{"compound": "O-covered Ir(111) (0.25 ML, fcc sites, 2×2)", "system": "C atom (bonded to 3 H and Si; one of 3 alike) of intact adsorbed SiHMe3, adsorption density 0.98 nm⁻²", "method": "r2SCAN on r2SCAN+rVV10 geometries", "remark": "at best metastable, as a reacted form is lower", "Bader charge of C (ground state) [e]": -0.81, "Bader charge of C (with the core hole, counting its charge) [e]": -1.43, "adsorbate's gain of Bader electrons with the core hole (which overstates the charge transfer)": 0.33}
{"compound": "wz-AlN:Zn,Zr with 8.33% Zn and 8.33% Zr as percentages of all cation sites", "system": "stress-free, Al40Zn4Zr4N48 SQS supercell, one configuration", "method": "r2SCAN+rVV10", "effective coordination number of Al": 4.0, "mean bond length of Al [Å]": 1.895, "effective coordination number of Zn": 3.9, "mean bond length of Zn [Å]": 2.036, "effective coordination number of Zr": 4.0, "mean bond length of Zr [Å]": 2.056}
{"compound": "In-doped wurtzite GaN with In on 25% of cation sites", "system": "stress-free, Ga36In12N48 SQS supercell, one configuration", "method": "r2SCAN", "remark": "the same calculation in r2SCAN+rVV10 missed its lab check", "optical permittivity perpendicular to c": 5.92, "optical permittivity along c": 6.10}
{"compound": "perovskite-type SrTiO3 with 2 Gd and 1 vacancy, both on the Sr sublattice, per 8 formula units", "system": "lowest arrangement found, stress-free, space group Pmm2, pseudocubic axes a ≤ b ≤ c", "method": "LDA", "remark": "not checked against measurements", "lattice constant a [Å]": 3.810, "lattice constant b [Å]": 3.810, "lattice constant c [Å]": 3.902, "volume per formula unit [Å³]": 56.65, "mean bond angle at the anions that join octahedra [degrees]": 162.0}